[LDA] InGa5P3As3 (No. 25), neutral V_P (next to 3 Ga and 1 In), 24 atoms per supercell: calculated gap between filled and empty levels = 0.000 eV
[DD-RSH-CAM] double perovskite MgLa2GeO6, C_O, dopant: C, 16.7%: calculated gap between filled and empty levels = 2.013 eV, net spin moment of the cell = 2 μB, largest spin moment on one atom = 1.073 μB
[r²SCAN50] MnHfF6 (No. 225), Y_Hf, 1-in-4 replacement (remark: doubtful: the cell's symmetry or starting geometry may have kept it from a lower structure): calculated gap between filled and empty levels = 0.000 eV
[PBEsol] HfTiS3Se (No. 2) (remark: doubtful: a reported test of magnetic order or of stability may not show what is said of it): calculated gap between filled and empty levels = 0.026 eV